Simulation summary

r²SCAN gives monoclinic MgB8H6 (C2/m) a modulus of rigidity of 12 GPa and a modulus of elasticity in tension of 30 GPa.

r²SCAN gives Zr5Ge4 (P41212) a B_0 of 132 GPa.

r²SCAN gives the orthorhombic ScRuIr5SnB (112) surface (Imm2) a surface formation energy of 2.4 J/m^2.

r²SCAN predicts that orthorhombic SrLa2NiTe5 (Pmmm) has an E_form of -1.4 eV per atom.